Computed values

r²SCAN+rVV10 gives hexagonal BaCuSb (P63/mmc, no. 194) an absorption of a small sphere in water (400 to 700 nm) of 15 μm²/μm³ and an absorption of a small sphere in water (700 to 1350 nm) of 0.96 μm²/μm³.

r²SCAN predicts that orthorhombic Mg2CuIn2 (Ibam, no. 72) has an absorption of a small sphere in water (400 to 700 nm) of 7.4 μm²/μm³ and an absorption of a small sphere in water (700 to 1350 nm) of 1.6 μm²/μm³.

r²SCAN predicts that rhombohedral Y3Ni7Cu2 (R-3m, no. 166) has an absorption of a small sphere in water (400 to 700 nm) of 17 μm²/μm³ and an absorption of a small sphere in water (700 to 1350 nm) of 4.0 μm²/μm³.

r²SCAN predicts that Fe5Ni2 (I4/mmm) has an absorption of a small sphere in water (400 to 700 nm) of 15 μm²/μm³ and an absorption of a small sphere in water (700 to 1350 nm) of 5.3 μm²/μm³.

r²SCAN predicts that orthorhombic Ca3Pd2Sn7 (Cmmm, no. 65) has an absorption of a small sphere in water (400 to 700 nm) of 18 μm²/μm³ and an absorption of a small sphere in water (700 to 1350 nm) of 5.0 μm²/μm³.

r²SCAN predicts that tetragonal Sr3W2N6 (I4/mmm, no. 139) has an absorption of a small sphere in water (400 to 700 nm) of 6.9 μm²/μm³ and an absorption of a small sphere in water (700 to 1350 nm) of 2.4 μm²/μm³.

r²SCAN gives Au5Zn7 (C2/m) an absorption of a small sphere in water (400 to 700 nm) of 15 μm²/μm³ and an absorption of a small sphere in water (700 to 1350 nm) of 2.3 μm²/μm³.

r²SCAN predicts that trigonal PtAu2Zn7 (P3m1, no. 156) has an absorption of a small sphere in water (400 to 700 nm) of 22 μm²/μm³ and an absorption of a small sphere in water (700 to 1350 nm) of 1.5 μm²/μm³.

r²SCAN predicts that orthorhombic Fe3Rh4Zn (Pmmm, no. 47) has an absorption of a small sphere in water (400 to 700 nm) of 9.9 μm²/μm³ and an absorption of a small sphere in water (700 to 1350 nm) of 3.5 μm²/μm³.

r²SCAN gives orthorhombic Y3SeS2 (Immm, no. 71) an absorption of a small sphere in water (400 to 700 nm) of 62 μm²/μm³ and an absorption of a small sphere in water (700 to 1350 nm) of 3.1 μm²/μm³.

r²SCAN gives tetragonal CaScAuZn (P4mm, no. 99) an absorption of a small sphere in water (400 to 700 nm) of 27 μm²/μm³ and an absorption of a small sphere in water (700 to 1350 nm) of 6.7 μm²/μm³.

r²SCAN gives ScZrAu2Ga2 (P-6m2) an absorption of a small sphere in water (400 to 700 nm) of 14 μm²/μm³ and an absorption of a small sphere in water (700 to 1350 nm) of 4.9 μm²/μm³.

r²SCAN gives CoRhIr (Imm2) an absorption of a small sphere in water (400 to 700 nm) of 7.8 μm²/μm³ and an absorption of a small sphere in water (700 to 1350 nm) of 2.4 μm²/μm³.

r²SCAN gives Au4In3Ge (Pmm2) an absorption of a small sphere in water (400 to 700 nm) of 9.3 μm²/μm³ and an absorption of a small sphere in water (700 to 1350 nm) of 2.2 μm²/μm³.

r²SCAN gives orthorhombic BaCuIn2 (Cmcm, no. 63) an absorption of a small sphere in water (400 to 700 nm) of 16 μm²/μm³ and an absorption of a small sphere in water (700 to 1350 nm) of 6.5 μm²/μm³.

r²SCAN gives Sr2Ni3P3 (Immm) an absorption of a small sphere in water (400 to 700 nm) of 23 μm²/μm³ and an absorption of a small sphere in water (700 to 1350 nm) of 7.9 μm²/μm³.

r²SCAN gives tetragonal Sr2NiIr3Ga4 (P-4m2, no. 115) an absorption of a small sphere in water (400 to 700 nm) of 18 μm²/μm³ and an absorption of a small sphere in water (700 to 1350 nm) of 4.8 μm²/μm³.

r²SCAN gives tetragonal La2Ni4GaAs3 (P-4m2, no. 115) an absorption of a small sphere in water (400 to 700 nm) of 17 μm²/μm³ and an absorption of a small sphere in water (700 to 1350 nm) of 8.8 μm²/μm³.

r²SCAN predicts that CePr3Pm2N6 (C2/m) has an absorption of a small sphere in water (400 to 700 nm) of 12 μm²/μm³ and an absorption of a small sphere in water (700 to 1350 nm) of 11 μm²/μm³.

r²SCAN predicts that monoclinic Y3Mg2Zn2 (C2/m, no. 12) has an absorption of a small sphere in water (400 to 700 nm) of 19 μm²/μm³ and an absorption of a small sphere in water (700 to 1350 nm) of 6.8 μm²/μm³.

r²SCAN predicts that Sc4BiAsSe2 (P2/m) has an absorption of a small sphere in water (400 to 700 nm) of 14 μm²/μm³ and an absorption of a small sphere in water (700 to 1350 nm) of 11 μm²/μm³.

r²SCAN predicts that Rh5Ge3 (Pbam) has an absorption of a small sphere in water (400 to 700 nm) of 15 μm²/μm³ and an absorption of a small sphere in water (700 to 1350 nm) of 4.0 μm²/μm³.

r²SCAN gives cubic Sr3Pd20P6 (Fm-3m, no. 225) an absorption of a small sphere in water (400 to 700 nm) of 22 μm²/μm³ and an absorption of a small sphere in water (700 to 1350 nm) of 6.7 μm²/μm³.

r²SCAN gives TaNb14Ge (P4/mmm) an absorption of a small sphere in water (400 to 700 nm) of 13 μm²/μm³ and an absorption of a small sphere in water (700 to 1350 nm) of 3.6 μm²/μm³.